Simulation summary

α-AlF3(01-12) with one extra AlF3 formula unit, reaction AlH2* + F* → AlH2F(g) at the added Al atom (originally bonded to 5 F), surface area of 1.92 nm² per cell | r2SCAN+rVV10 (remark: not checked against measurements; a state may be metastable) | etch product desorption energy 2.89 eV
LaF3(0001), reaction La(N2H4)* + 3 F* → La vacancy + LaF3(N2H4)(g) at a top La atom (originally bonded to 9 F), 1.33 nm² cell | HSE06-D3(BJ)//r2SCAN+rVV10 (remark: not checked against measurements) | etch product desorption energy 5.89 eV
YF3(010), reaction Y(OCH3)* + 2 F* → Y vacancy + YF2(OCH3)(g) at a top Y atom (originally bonded to 8 F), 1.66 nm² cell | RPBE//r2SCAN+rVV10 (remark: not checked against measurements) | etch product desorption energy 3.30 eV
amorphous HfF4, reaction Hf(HCOO)3* + F* → Hf vacancy + HfF(HCOO)3(g) at a top Hf atom (originally bonded to 6 F), surface area of 1.39 nm² per cell | rev-vdW-DF2//r2SCAN+rVV10 (remark: not checked against measurements; one site of one small amorphous model) | etch product desorption energy 3.14 eV
HfF4(100), reaction Hf(HCOO)4* → Hf vacancy + Hf(HCOO)4(g) at a top Hf atom (originally bonded to 6 F), 1.52 nm² cell | ωB97M-V//r2SCAN+rVV10 (remark: not checked against measurements; a state may be metastable) | etch product desorption energy 5.07 eV
amorphous-phase HfO2, θ(F) = 6.7 nm⁻², reaction HfBr* + 3 F* → Hf vacancy + HfF3Br(g) at a top Hf atom (originally bonded to 5 F and 1 O), surface area of 1.19 nm² per cell | r2SCAN+rVV10 (remark: not checked against measurements; one patch of a glass that a learned potential made; the surface is metastable, as it has a lower form) | etch product desorption energy 4.33 eV
adsorbate-free In2O3(111) (bixbyite), reaction InCl3(NMe3)* + 3 H* (on O) → In vacancy holding 3 H + InCl3(NMe3)(g) at a top In atom (originally bonded to 5 O), surface area of 1.78 nm² per cell | RPBE//r2SCAN+rVV10 (remark: not checked against measurements; a state may be metastable; the last uptake includes an O atom's return to its site) | etch product desorption energy 0.77 eV
ZrF4(-111) in the β phase, reaction Zr(NMe2)* + 3 F* → Zr vacancy + ZrF3(NMe2)(g) at a top Zr atom (originally bonded to 6 F), surface area of 1.80 nm² per cell | RPBE//r2SCAN+rVV10 (remark: not checked against measurements) | etch product desorption energy 0.65 eV
ZnF2 surface with (110) orientation, reaction Zn(OCH3)2* → Zn vacancy + Zn(OCH3)2(g) at a top Zn atom (originally bonded to 5 F), surface area of 1.65 nm² per cell | RPBE//r2SCAN+rVV10 (remark: not checked against measurements) | etch product desorption energy 1.89 eV
NiCl2 surface with (10-14) orientation, reaction Ni(dmae)2* → Ni vacancy + Ni(dmae)2(g) (dmae = 2-dimethylaminoethoxide) at a top Ni atom (originally bonded to 5 Cl), surface area of 1.44 nm² per cell | rev-vdW-DF2//r2SCAN+rVV10 (remark: not checked against measurements; another spin state is close in energy) | etch product desorption energy 2.92 eV
F-covered monoclinic HfO2(-111), 18.3 F atoms/nm², reaction Hf(OCH3)4* → Hf vacancy + Hf(OCH3)4(g) at a top Hf atom (originally bonded to already come out onto the surface, 6.3 Å from its site, and has 6 F), rebuilt surface, 1.31 nm² simulation cell | RPBE//r2SCAN+rVV10 (remark: not checked against measurements; includes a rearrangement of the surface; the surface has many rebuilt forms, and lower ones may exist; the surface is metastable, as it has a lower form) | etch product desorption energy -0.19 eV
fluorinated β-phase Ga2O3(010) with 11.6 F per square nanometre, reaction Ga(py)2* + 3 F* → Ga vacancy + GaF3(py)2(g) (py = pyridine) at a top Ga atom (originally bonded to 3 F and 2 O), surface area of 1.37 nm² per cell | ωB97M-V//r2SCAN+rVV10 (remark: not checked against measurements; a state may be metastable; crowded by its periodic images; the surface is metastable, as it has a lower form) | etch product desorption energy 4.45 eV
surface-fluorinated α-Al2O3(0001), 15.3 F nm⁻², reaction AlBr* + 2 F* → Al vacancy + AlF2Br(g) at a top Al atom (originally bonded to 3 O and 3 F), surface area of 1.37 nm² per cell | r2SCAN+rVV10 (remark: not checked against measurements) | etch product desorption energy 3.63 eV
CuCl surface with (110) orientation, reaction Cu(NH2)* → Cu vacancy + Cu(NH2)(g) at a top Cu atom (originally bonded to 3 Cl), surface area of 1.60 nm² per cell | r2SCAN+rVV10 (remark: not checked against measurements; the whole slab distorted, so it may not be the real surface) | etch product desorption energy 3.73 eV
ZnO(10-10) (wurtzite, P6_3mc, bare surface), reaction ZnCl2(PEt3)* + 2 H* (on O) → Zn vacancy holding 2 H + ZnCl2(PEt3)(g) at a top Zn atom (originally bonded to 3 O), surface area of 1.34 nm² per cell | RPBE//r2SCAN+rVV10 (remark: not checked against measurements; a state may be metastable) | etch product desorption energy 1.09 eV
MgCl2 surface with (10-14) orientation, reaction Mg(CH3)2* → Mg vacancy + Mg(CH3)2(g) at a top Mg atom (originally bonded to 5 Cl), surface area of 1.56 nm² per cell | ωB97M-V//r2SCAN+rVV10 (remark: not checked against measurements) | etch product desorption energy 2.27 eV
GaF3(01-12) surface at a six-coordinate site, reaction Ga(hfac)* + 2 F* → Ga vacancy + GaF2(hfac)(g) at a top Ga atom (originally bonded to 6 F), surface area of 2.01 nm² per cell | ωB97M-V//r2SCAN+rVV10 (remark: not checked against measurements) | etch product desorption energy 4.59 eV
amorphous AlOF, reaction Al(PMe3)2* + 3 F* → Al vacancy + AlF3(PMe3)2(g) at a top Al atom (originally bonded to 4 F and 2 O), rebuilt surface, 1.39 nm² simulation cell | ωB97M-V//r2SCAN+rVV10 (remark: not checked against measurements; a state may be metastable; one site of one small amorphous model) | etch product desorption energy 3.97 eV
anatase TiO2(101) fluorinated to 10.3 F per nm², reaction Ti(acac)3* + F* → Ti vacancy + TiF(acac)3(g) at a top Ti atom (originally bonded to 4 O and 2 F), surface area of 1.16 nm² per cell | ωB97M-V//r2SCAN+rVV10 (remark: not checked against measurements; a state may be metastable; crowded by its periodic images) | etch product desorption energy 3.62 eV
amorphous HfOF2, reaction HfBr* + 3 F* → Hf vacancy + HfF3Br(g) at a top Hf atom (originally bonded to 6 F), 1.39 nm² cell | rev-vdW-DF2//r2SCAN+rVV10 (remark: not checked against measurements; one site of one small amorphous model) | etch product desorption energy 2.18 eV
LiF surface with (100) orientation, reaction Li(PMe3)* + F* → Li vacancy + LiF(PMe3)(g) at a top Li atom (originally bonded to 5 F), surface area of 1.18 nm² per cell | r2SCAN+rVV10 (remark: not checked against measurements) | etch product desorption energy 3.93 eV
F-covered monoclinic ZrO2(-111), 18.0 F atoms/nm², reaction Zr(acac)* + 3 F* → Zr vacancy + ZrF3(acac)(g) at a top Zr atom (originally bonded to already come out onto the surface, 6.4 Å from its site, and has 6 F), rebuilt surface, 1.33 nm² simulation cell | rev-vdW-DF2//r2SCAN+rVV10 (remark: not checked against measurements; includes a rearrangement of the surface; the surface has many rebuilt forms, and lower ones may exist; the surface is metastable, as it has a lower form) | etch product desorption energy 2.63 eV
fivefold site of ScF3(100), reaction Sc(NMe2)2* + F* → Sc vacancy + ScF(NMe2)2(g) at a top Sc atom (originally bonded to 5 F), surface area of 1.62 nm² per cell | RPBE//r2SCAN+rVV10 (remark: not checked against measurements; a state may be metastable; the vacancy's form may be peculiar to r2SCAN+rVV10) | etch product desorption energy 3.17 eV
bare Cr2O3(01-12), reaction Cr(acac)3* + 3 H* (on O) → Cr vacancy holding 3 H + Cr(acac)3(g) at a top Cr atom (originally bonded to 5 O), 1.32 nm² cell | RPBE//r2SCAN+rVV10 (remark: not checked against measurements; a state may be metastable; crowded by its periodic images) | etch product desorption energy -1.20 eV